Simulation summary

RPBE//r2SCAN+rVV10 predicts that the reaction O(surface) + 2 HCl(g) → 2 Cl(surface) + H2O(g) on initially bare wurtzite ZnO(10-10) with 3.0 O per 100 Å² each replaced by 2 Cl (1.34 nm^2 surface supercell) (remark: not checked against measurements; a rebuilt layer, which a real surface needn't reach) has a cumulative average reaction energy up to this coverage, starting from zero of -1.94 eV and an interval-averaged reaction energy (coverage from 1.5/nm² to the current coverage) of -2.07 eV.

r2SCAN+rVV10 predicts that V adatom on porous free-standing graphene lacking one six-atom ring, with 6 in-plane N atoms taking the place of the rim atoms (at its final position after adsorption) has a V Bader charge of 1.32 e, a Hirshfeld atomic spin moment, V of 3.10 μ_B, a N↑ − N↓ of 3 μ_B and a d_min(V–N) of 2.03 angstrom.

r2SCAN+rVV10 gives an O atom (in C4H10AlO; bonded to C and Al, and to Si of the surface) of reacted AlMe2(OiPr) (split into C4H10AlO (on Si) and CH3 (on Si)) on bare Si(100), with buckled dimers (p(2×2)) (coverage 0.85 per nm²) (remark: other products may be lower) an O–C bond length of 1.48 angstrom, an O–Al bond length of 1.84 angstrom, an O(adsorbate)-Si(surface) bond distance of 1.81 angstrom and a height relative to the topmost heavy atom of the surface before adsorption of 1.1 angstrom.

r2SCAN on r2SCAN+rVV10 geometries predicts that an O atom (in Cl3MoO; bonded to Mo, and to Cu of the surface) of reacted MoOCl4 (split into Cl3MoO (on Cu) and Cl (on Cu)) on clean Cu(111) surface (surface concentration Γ = 1.14 nm⁻²) (remark: other products may be lower) has an atoms-in-molecules (AIM) charge on O in the ground state of -0.83 e, a Bader charge on O in the core-hole state, including the charge of the hole of -0.61 e and an adsorbate Bader electron gain in the core-hole state (overstates charge transfer) of 0.89.